Formula  Space group  Case  Theory  Result
GaAl3N3P  Cm  ε_biax = -1.5% in the (010) plane  LDA  total energy per atom referenced to zero strain 4.791 meV/atom; average in-plane stress (tensile positive) -4.330 GPa
CaAl2Te4  P4/nbm  ε_biax = -1% in the (001) plane  SevenNet-l3i5 (machine-learned potential)  total energy per atom referenced to zero strain 1.005 meV/atom; average in-plane stress (tensile positive) -0.508 GPa
ScInAl2N4  P-4m2  ε_biax = +2.4% in the (001) plane  vdW-DF-cx  total energy per atom referenced to zero strain 6.482 meV/atom; average in-plane stress (tensile positive) 3.241 GPa
zinc-blende Si0.5Ge0.5  F-43m  strained +3% in shear between [001] and [110]  Tersoff (force field)  total energy per atom referenced to zero strain 4.157 meV/atom; σ_shear 2.084 GPa
Cs2AgBiBr6 double perovskite  -  ε_biax = +0.5% in the (001) plane  PET-OMat-S (machine-learned potential)  total energy per atom referenced to zero strain 0.124 meV/atom; average in-plane stress (tensile positive) 0.119 GPa
LiCd2GaS4  I-42m  ε_biax = -1.5% in the (001) plane  LDA  total energy per atom referenced to zero strain 1.634 meV/atom; average in-plane stress (tensile positive) -0.762 GPa
CuGaCl4  I-4  ε_biax = +1% in the (001) plane  r2SCAN  total energy per atom referenced to zero strain 0.135 meV/atom; average in-plane stress (tensile positive) 0.087 GPa
B6P2AsSb3  P3m1  -1.6% biaxial strain in the (10-10) plane  PBEsol  total energy per atom referenced to zero strain 7.789 meV/atom; average in-plane stress (tensile positive) -5.441 GPa
Sr2GeO4  I4/mmm  ε_biax = +2% in the (001) plane  rigid-ion Morse (force field)  total energy per atom referenced to zero strain 6.152 meV/atom; average in-plane stress (tensile positive) 3.575 GPa
NiAu3  P4/mmm  -4.5% biaxial strain in the (001) plane, other dimensions held  MACE-MPA-0 (machine-learned potential)  total energy per atom referenced to zero strain 75.38 meV/atom; average in-plane stress (tensile positive) -19.18 GPa
LaYO4  P1  ε_biax = +4.5% in the (010) plane  r2SCAN  total energy per atom referenced to zero strain 30.21 meV/atom; average in-plane stress (tensile positive) 6.846 GPa
AlN  F-43m  -3% biaxial strain in the (001) plane  mBEEF  total energy per atom referenced to zero strain 19.93 meV/atom; average in-plane stress (tensile positive) -10.50 GPa
SrZnO2  R-3m  ε_biax = -2.4% in the (0001) plane  SevenNet-0 (machine-learned potential)  total energy per atom referenced to zero strain 5.585 meV/atom; average in-plane stress (tensile positive) -1.952 GPa
ordered Ge0.25Si0.75  P-4m2  under uniaxial strain of +0.8% in the [100] direction  Tersoff (force field)  total energy per atom referenced to zero strain 0.582 meV/atom; tension-positive uniaxial stress 1.139 GPa
rhombohedral LaFeO3  -  ε_biax = +1.2% in the (0001) plane  MACE-MPA-0 (machine-learned potential)  total energy per atom referenced to zero strain 3.883 meV/atom; average in-plane stress (tensile positive) 4.069 GPa
InGaAl2N4  R-3m  ε_biax = +1% in the (0001) plane  PBEsol  total energy per atom referenced to zero strain 3.260 meV/atom; average in-plane stress (tensile positive) 5.448 GPa
SnSi2Ge3  Cm  ε_biax = +2% in the (001) plane  GFN1-xTB (tight binding)  total energy per atom referenced to zero strain 7.018 meV/atom; average in-plane stress (tensile positive) 2.255 GPa
1T-HfS2  P-3m1  strained +1.5% in shear between [1-100] and [11-20]  rVV10  total energy per atom referenced to zero strain 0.893 meV/atom; σ_shear 0.844 GPa
tetragonal PbTiO3  P4mm  -2.4% uniaxial strain along [100]  AM05  total energy per atom referenced to zero strain 3.168 meV/atom; tension-positive uniaxial stress -2.696 GPa
ZnBeSe2  I-42d  strained +1.5% in shear between [110] and [001]  PBEsol+D3  total energy per atom referenced to zero strain 0.699 meV/atom; σ_shear 0.792 GPa
3R-WS2  -  strained +4.5% in shear between [1-100] and [11-20]  PET-OMAD-S+D3(BJ) (machine-learned potential)  total energy per atom referenced to zero strain 10.54 meV/atom; σ_shear 4.617 GPa
CaYIr2Ga  Imm2  strained +1.5% in shear between [001] and [100]  PET-MAD-S 1.6 (machine-learned potential)  total energy per atom referenced to zero strain 0.549 meV/atom; σ_shear 0.587 GPa
MgHg4S4Se  R3m  +1.6% biaxial strain in the (0001) plane  r2SCAN  total energy per atom referenced to zero strain 3.819 meV/atom; average in-plane stress (tensile positive) 1.458 GPa
ordered AlAs0.4P0.6  R3m  ε_biax = +1.5% in the (0001) plane  LDA  total energy per atom referenced to zero strain 5.159 meV/atom; average in-plane stress (tensile positive) 2.598 GPa
La2Pd2O5  P4_2/m  strained +1.5% in shear between [001] and [110]  CHGNet 0.3.0 (machine-learned potential)  total energy per atom referenced to zero strain 0.115 meV/atom; σ_shear 0.198 GPa
HgZn3Se2Te2  R3m  under uniaxial strain of +1% in the [1-100] direction  r2SCAN  total energy per atom referenced to zero strain 0.492 meV/atom; tension-positive uniaxial stress 0.578 GPa
ordered CdS0.25Se0.75  R3m  ε_biax = -2% in the (0001) plane  Stillinger-Weber (force field)  total energy per atom referenced to zero strain 8.310 meV/atom; average in-plane stress (tensile positive) -2.536 GPa
ScGaAl2N4  Cmmm  under uniaxial strain of +0.75% in the [100] direction  PET-OMAD-S (machine-learned potential)  total energy per atom referenced to zero strain 0.660 meV/atom; tension-positive uniaxial stress 2.899 GPa
ZrTiPt2Si2  P-4m2  ε_biax = -3% in the (001) plane  LDA  total energy per atom referenced to zero strain 23.50 meV/atom; average in-plane stress (tensile positive) -7.157 GPa
cubic CdO2  -  ε_biax = -2.4% in the (110) plane  r2SCAN  total energy per atom referenced to zero strain 7.331 meV/atom; average in-plane stress (tensile positive) -3.896 GPa
wurtzite BeO  -  under uniaxial strain of +2% in the [1-100] direction  PBEsol  total energy per atom referenced to zero strain 3.289 meV/atom; tension-positive uniaxial stress 7.653 GPa
Ca3S2Te  P-3m1  ε_biax = -1.5% in the (0001) plane  PBEsol  total energy per atom referenced to zero strain 3.564 meV/atom; average in-plane stress (tensile positive) -1.540 GPa